{"compound": "zinc-blende carborundum", "system": "interstitial Al atom (Al_i), charge state +3, free-carrier scattering neglected, defect concentration 1 × 10²⁰ cm⁻³", "method": "r²SCAN + T-matrix and Boltzmann transport", "remark": "this method missed its lab check on dopants that give free carriers; the defect's scattering is probably a little low; may not be converged in the phonon mesh", "lattice thermal conductivity at 200 K [W/(m K)]": 465, "lattice thermal conductivity at 400 K [W/(m K)]": 212, "lattice thermal conductivity at 600 K [W/(m K)]": 143}
{"compound": "NH2/NH-terminated amorphous Si3N4 (4.3 NH2/nm², 4.3 NH/nm²)", "system": "reaction N-H* + Mo(NMe2)4 → N-Mo(NMe2)3* + HNMe2 (Mo(NMe2)4 = tetrakis(dimethylamido)molybdenum) at a full inhibitor layer of acetic acid (bound by AcOH + NH2* → C2H3O2* + NH3; 4.3 per nm²), A = 1.16 nm² per cell", "method": "r²SCAN+rVV10", "remark": "not checked against measurements; its edge-sharing tetrahedra may be unusually reactive; one patch of a glass that a learned potential made; the slab has a lower form", "transition-state energy (relative to the separated reactants) [eV]": 1.17, "activation barrier (from the adsorbed state) [eV]": 1.86, "shift of the transition-state energy by the inhibitor (inhibited less uninhibited surface, each at its best site) [eV]": 1.29}
{"compound": "gas-phase dissociative electron attachment e⁻ + Ru(PhEt)(chd) → Ru(PhEt)⁻ + chd", "system": "PhEt: ethylbenzene, chd: 1,3-cyclohexadiene", "method": "ωB97M-V//ωB97X-D3(BJ)", "remark": "not checked against measurements", "thermochemical threshold energy at 0 K [eV]": 3.20}
{"compound": "tungsten mononitride", "space_group": "Pm-3m", "experiment": "WN (phase not stated): formation enthalpy -24 kJ/mol", "method": "PBEsol on rescaled r²SCAN geometries", "formation energy [eV per atom]": -0.54}
{"compound": "AlF2 on Al/Rh-terminated RhAl(110)", "method": "rev-vdW-DF2", "net Bader charge on the adsorbate [e]": 0.28, "work function change on adsorption (one adsorbate per 1.01 nm²) [eV]": 0.59, "highest harmonic wavenumber of the adsorbate [cm-1]": 821}
{"compound": "C", "space_group": "Fd-3m", "system": "Se on C's site, in its lowest form at each charge", "method": "HSE", "transition level above the valence band top at a hydrostatic volume change of -1.5% (+2/+1) [eV]": 2.945, "transition level above the valence band top at a hydrostatic volume change of +1.5% (+2/+1) [eV]": 2.882, "transition level above the valence band top at -2% biaxial strain in the (001) plane in the most favourable orientation (+2/+1) [eV]": 2.760, "transition level above the valence band top at +2% biaxial strain in the (001) plane in the most favourable orientation (+2/+1) [eV]": 2.358, "transition level above the valence band top at -1% strain under uniaxial stress along [110] in the most favourable orientation (+2/+1) [eV]": 2.815}
{"compound": "gas-phase reaction Zr2Br8 → 2 ZrBr4", "method": "optB88-vdW//PBE0-D3(BJ)", "remark": "not checked against measurements", "dissociation enthalpy at 298 K [kJ/mol]": 24.9}
{"compound": "porous organosilicate glass (SiCOH) with two methyl groups to three Si (modelled as Si27C18O45H54)", "system": "reaction Si-CH3 + H2O → Si-OH + CH4 of one molecule with one Si-CH3 bond, mean over 3 typical bonds", "method": "PBE0-D3(BJ) on r²SCAN+rVV10 geometries", "remark": "barely checked against measurements; the glass is a bond-switching model; probably about 0.2 eV too low, to judge by coupled cluster on molecules", "transition-state energy (relative to the free gas and the empty glass) [eV]": 1.97, "activation barrier (from the molecule's lowest state beside the bond) [eV]": 2.29}
{"compound": "a-In-Zn-O (cation ratio In:Zn = 1:1)", "system": "H atom (neighbours Zn at 1.69 Å (which has 3 O), In at 1.84 Å (5 O); nearest O at 2.45 and 2.54 Å) at interstitial H (charge -1; as H on metal; nearest metals Zn at 1.7 Å, In at 1.8 Å, Zn at 2.5 Å, In at 2.8 Å and Zn at 3.3 Å)", "method": "HSE06 on r²SCAN geometries", "remark": "such values missed their lab check, which had only other elements; a learned potential made the glass; usually not the lowest form at this charge", "quadrupole coupling C_Q of ²H [MHz]": 0.083, "field-gradient asymmetry η": 0.05}
{"compound": "the gas-phase reaction ZnH2 + NH3 → ZnH(NH2) + H2", "method": "r²SCAN-D4//PBE0-D3(BJ)", "remark": "not checked against measurements", "reaction enthalpy at 298 K [kJ/mol]": -15.6}
{"compound": "borophosphosilicate glass with three B and two P to 14 Si (modelled as Si28B6P4O75)", "system": "one Ne atom, at one cell's lowest site, centred 3.09 Å from the nearest atom of the undisturbed glass, closest contact Ne to O 3.09 Å", "method": "rev-vdW-DF2 on r²SCAN+rVV10 geometries", "remark": "not checked against measurements; the glass is a bond-switching model", "solution energy (from the free gas, negative if bound) [eV]": -0.10}
{"compound": "one Ru atom on free-standing monolayer 1H-MoSe2 with a vacancy of one Mo and three of its Se neighbours (cut from the upper face)", "system": "where it lands from above", "method": "r²SCAN+rVV10", "Bader charge of Ru [e]": 0.15, "Hirshfeld moment of Ru [μB]": 0.94, "net spin moment [μB]": 2, "shortest Ru-Se distance [Å]": 2.43, "shortest Ru-Mo distance [Å]": 2.65}
{"compound": "baddeleyite-type hafnium(IV) oxide", "system": "pair made of a La substitutional on Hf and a vacant O site (LaHf–VO), at the O site with 3 Hf neighbors (average distance 2.08 Å), spin moment 1 μB in the 0 charge state and 0 μB in the -1 charge state", "method": "HSE", "remark": "the host also self-traps holes; such values missed their lab check", "emission width at 0 K (hole capture at charge -1) [eV]": 0.48}
{"compound": "polar o-HfO2 co-doped on the cation sublattice with Sc (3.12%) and Nb (3.12%)", "system": "fully relaxed (zero stress), one Hf30ScNbO64 SQS realization, single ferroelectric domain, Voigt axes 1 ∥ long lattice vector and 3 ∥ P counted from fluorite", "method": "r²SCAN+rVV10", "remark": "not checked against measurements", "piezoelectric constant e33 [C/m²]": -1.39, "piezoelectric constant e31 [C/m²]": -1.67, "piezoelectric constant e32 [C/m²]": -1.49, "piezoelectric constant e15 [C/m²]": -0.26, "piezoelectric constant e24 [C/m²]": 0.65}
{"compound": "loss of one Cl atom from adsorbed AlH(CH3)2Cl to the Al/Ir-terminated IrAl(110) surface, leaving AlH(CH3)2* and Cl*", "method": "harmonic transition-state theory on optB88-vdW//rev-vdW-DF2", "remark": "the same calculation in rev-vdW-DF2 missed its lab check on barriers; a bond is so stretched that an adsorbate may be little more than its pieces", "log10 of the forward rate constant in s⁻¹ (200 °C)": 9.0, "log10 of the forward rate constant in s⁻¹ (300 °C)": 9.7, "log10 of the forward rate constant in s⁻¹ (400 °C)": 10.2, "log10 of the backward rate constant in s⁻¹ (300 °C, per site at unit coverages)": 9.2}
{"compound": "SiBr2Cl2 on Si-terminated tetragonal MoSi2(112)", "method": "detailed balance with unit sticking on r²SCAN+rVV10//rev-vdW-DF2", "remark": "the same calculation in rev-vdW-DF2 missed its lab check on binding energies", "log10 of the desorption rate constant in s⁻¹ (200 °C)": 12.1, "log10 of the desorption rate constant in s⁻¹ (300 °C)": 12.9, "log10 of the desorption rate constant in s⁻¹ (400 °C)": 13.4}
{"compound": "elemental silicon", "system": "pair made of a substitutional Ge atom and a substitutional Zn atom (GeSi–ZnSi), charge 0, spin 1, about Cs symmetry, nucleus: Zn with 3 Si at 2.33 to 2.44 Å and 1 Ge at 2.50 Å, part of the defect, 2.5 Å from the atom with the most spin", "method": "HSE", "remark": "the ground state is unsure; the isotropic part lacks core polarization", "isotropic ⁶⁷Zn hyperfine coupling a [MHz]": -17.8, "axial ⁶⁷Zn hyperfine coupling b (A∥ = a + 2b) [MHz]": -5.06}
{"compound": "gallium monoarsenide", "space_group": "F-43m", "system": "iron on the gallium sublattice at the As-core 30° Shockley partial dislocation, Burgers vector 1/6⟨112⟩, line along ⟨110⟩, glide plane (111), core structure: glide set, with its core atoms paired along the line, one defect per 16.0 Å of line", "method": "r²SCAN", "remark": "this method missed its lab check in Si; includes the potential of a charged line, which depends on the cell", "binding energy to the dislocation (positive if they attract, Fermi level 0.1 eV above the valence band) [eV]": 0.25, "binding energy to the dislocation (positive if they attract, Fermi level 0.65 eV above the valence band) [eV]": 0.55}
{"compound": "Mo(110) with adsorbed MoO2(C2H4)F", "method": "rev-vdW-DF2", "remark": "this method missed its lab check", "formation energy (against Mo(s), CH4(g), HF(g), H2O(g) and H2(g)) [eV]": -2.68}
{"compound": "H-transfer step from adsorbed CHCOH to the Ir(211) surface, CHCOH* → CCOH* + H*", "method": "rev-vdW-DF2", "remark": "this method missed its lab check", "activation barrier from the adsorbed reactant [eV]": 0.63, "energy of the transition state relative to the gas-phase reactant [eV]": -3.46}
{"compound": "intermediate of the gas-phase ligand exchange InCp + AlH3 → InH + AlH2Cp", "system": "spin multiplicity 1, containing both the breaking and the forming bonds", "method": "PBE0-D3(BJ)//ωB97X-D3(BJ)", "remark": "not checked against measurements", "enthalpy at 298 K relative to the separated reactants [kJ/mol]": -63.3}
{"compound": "aqueous species Zn(H2O)6²⁺", "system": "octahedrally coordinated, singlet spin state", "method": "B3LYP-D4/C-PCM with no outer waters", "O-H bond length of the most positive H [Å]": 0.971, "zero-point energy [kJ/mol]": 382.4, "harmonic wavenumber of the symmetric stretch of the bonds to Zn [cm-1]": 347, "coordination number of Zn": 6}
{"compound": "sandwich of non-crystalline SiO2 between ruthenium (0001) slabs enriched in oxygen by 1.1 atoms per nm²", "system": "O atom (bonded to 2 Si at 1.62 to 1.67 Å with an angle of 127°; 2.6 Å from the defect's centre; 4.1 Å into the amorphous SiO2 from the electrode's outer plane) at an O vacancy (3.8 Å into the amorphous SiO2 from the electrode's outer plane) in a stack", "method": "LAK ΔSCF on r²SCAN geometries", "remark": "atoms' shifts narrowly missed their lab check; one small model of the interface; the shift's zero is unsure by a few tenths of an eV", "core-level O 1s binding-energy shift (relative to the mean line 3 to 5.5 Å from the metal in the amorphous SiO2 without the defect) [eV]": 0.05}
{"compound": "Ir substituting for Ni in amorphous Ni55W45", "system": "average over sites", "method": "PBEsol on r²SCAN geometries", "remark": "not checked against measurements; a learned potential made the glass; sites were chosen for an easy hop of the host's atom", "binding energy to a neighbouring Ni vacancy (positive if they attract) [eV]": 0.06, "barrier to hop into a neighbouring Ni vacancy [eV]": 0.91}